the reaction H2O2* → OOH* + H* on Rh(111) precovered with 3.0 PF3 per nm², 1.01 nm² cell by optB88-vdW//rev-vdW-DF2 (remark: the same calculation in rev-vdW-DF2 missed its lab check on clean surfaces' barriers; any barrier to entering the layer is left out; only an estimate, as no saddle converged; further bonds break past the saddle) => energy of the transition state relative to the gas-phase reactant -0.23 eV
bare copper (111) substrate, band of the antisymmetric Mo-C stretch of C bonded to Mo and O (3 modes per cell) at the reacting site after the step Mo(CO)6 → Mo(CO)5* + CO*, 0.9 nm² cell by r2SCAN+rVV10 (remark: such values missed their lab check in r2SCAN+rVV10; the product may have lower forms) => harmonic wavenumber (intensity-weighted mean) 392 cm-1
hydroxylated monoclinic HfO2(-111) with 2.3 terminal and 2.3 bridging OH per nm², ordered monolayer of the aminosilane C12H29NSi (O-H* + R-SiMe2(NMe2) → O-SiMe2R* + HNMe2, R = octyl), 2.29 molecules per nm², 1 per cell by rev-vdW-DF2 (remark: this kind of calculation missed its lab check; such changes were mostly too negative) => change in work function on coating (the step in the vacuum level, with no band bending) -0.36 eV
amorphous Ga-Zn oxide (Ga:Zn = 1:1), Zn atom (bonded to 4 O; 3.06 Å from the defect) at interstitial H (charge +1; as a hydroxyl; nearest metals Ga at 2.4 Å, Zn at 2.4 Å, Ga at 3.0 Å, Zn at 3.1 Å and Zn at 3.5 Å) by LAK on r2SCAN geometries (remark: such values missed their lab check; a learned potential made the glass) => quadrupole coupling C_Q of ⁶⁷Zn 38.0 MHz